First-principles data

Calculations on the (100) face of monoclinic InGaO3 (thickness t = 19.1 Å) with PBE+D3(BJ) (remark: doubtful: it includes the strain energy of another functional's geometry) yield a surface energy of 0.72 J/m².

With PW91, we obtain for the (110) face of ZrTaC2 (space group P4/mmm) (thickness t = 4.6 Å) (remark: doubtful: it includes the strain energy of another functional's geometry) a surface energy of 1.63 J/m².

With SevenNet-l3i5 (machine-learned potential), we obtain for the (010) face of Ru2Pt (space group Immm) (thickness t = 7.6 Å) a surface energy of 2.65 J/m².

With PBEsol, we obtain for the (100) face of LaCu2Ge2 (space group I4/mmm) (thickness t = 8.4 Å) a surface energy of 1.49 J/m².

Calculations on the (101) surface of CuO (space group P42/mmc) (5.1 Å film) with WC yield a surface energy of 0.84 J/m².

Calculations on the (11-20) face of Si3C (space group P3m1) (thickness t = 6.7 Å) with PBEsol yield a surface energy of 0.80 J/m².

Calculations on the (100) face of HfSnO4 (space group Cmmm) (thickness t = 10.3 Å) with PBE yield a surface energy of 0.97 J/m².

With PW91, we obtain for the (110) face of Zn3SO2 (space group Cmc2_1) (thickness t = 5.2 Å) (remark: doubtful: it includes the strain energy of another functional's geometry) a surface energy of 0.68 J/m².